Calculations on Ru solute at the Σ3 (112)[11̄0] STGB in fcc Rh (substituting on the most open Rh site, one solute atom per 0.71 nm²) with r²SCAN (remark: this method missed its lab check) yield a segregation energy from a substitutional site in bulk Rh (negative if bound) of 0.14 eV.
With r²SCAN, we obtain for a Ru atom occupying a Ga lattice site in hexagonal GaN (in its lowest form at each charge) (remark: the spin is unsure; one charge would lose its carrier to a band; not checked against measurements) a transition level above valence band (0/-1) of 2.58 eV, a pressure coefficient of the transition level's height above the valence band (0/-1) of 21 meV/GPa and a pressure coefficient of the transition level's depth below the conduction band (0/-1) of 15 meV/GPa.
With rev-vdW-DF2, we obtain for SiHN(CH₃)₂* ⟶ SiN(CH₃)₂* + H* at the Ni-terminated (100) facet of δ-phase Ni₂Si (lattice constants b < a < c) (remark: not checked against measurements) a reaction energy (each species adsorbed separately) of 0.23 eV.
Calculations on the CH₂CHCHCH₂O* + O* → CH₂CHCCH₂O* + OH* step on the (101̄5) surface of Ru with harmonic transition-state theory on optB88-vdW//rev-vdW-DF2 (remark: the same calculation in rev-vdW-DF2 missed its lab check on barriers) yield a log10 of the forward rate constant in s⁻¹ (200 °C, per site at unit coverages) of -6.9, a log10 of the forward rate constant in s⁻¹ (300 °C, per site at unit coverages) of -3.4, a log10 of the forward rate constant in s⁻¹ (400 °C, per site at unit coverages) of -1.0 and a log10 of the backward rate constant in s⁻¹ (300 °C, per site at unit coverages) of 0.5.
Calculations on gaseous GeOCl2 (name: dichlorooxogermanium) with ωB97X-D3(BJ) yield a harmonic wavenumber (mode 1 of 6 in ascending order) of 161 cm-1, a harmonic wavenumber (mode 2 of 6 in ascending order) of 192 cm-1, a harmonic wavenumber (mode 3 of 6 in ascending order) of 214 cm-1, a harmonic wavenumber (mode 4 of 6 in ascending order) of 448 cm-1, a harmonic wavenumber (mode 5 of 6 in ascending order) of 474 cm-1 and a harmonic wavenumber (mode 6 of 6 in ascending order) of 1023 cm-1.
With optB88-vdW//rev-vdW-DF2, we obtain for the reaction MoO2Cl2* → MoOCl2* + O* on Mo(110) precovered with 6.2 O per nm² (1.12 nm² cell) (remark: the same calculation in rev-vdW-DF2 missed its lab check on clean surfaces' barriers; the layer rearranges into a higher form than its reference, and a lower one may exist) an energy of the transition state relative to the gas-phase reactant of -3.17 eV and an energy of the transition state less that on the clean surface, both relative to the gas of 1.55 eV.
Calculations on the gas-phase reaction Ru(MeCp)2 → Ru(MeCp) + MeCp with RPBE//PBE0-D3(BJ) (remark: not checked against measurements) yield a reaction enthalpy at 298 K of 487.6 kJ/mol.
Calculations on the reaction AlBr2* + F* → Al vacancy + AlFBr2(g) at a top Al atom (originally bonded to 2 O and 2 F) on amorphous Al2O3 with 7.2 F per nm² (1.11 nm² cell) with rev-vdW-DF2//r2SCAN+rVV10 (remark: not checked against measurements; a state may be metastable; one patch of a glass that a learned potential made; the surface is metastable, as it has a lower form) yield a desorption energy of the etch product of 2.65 eV.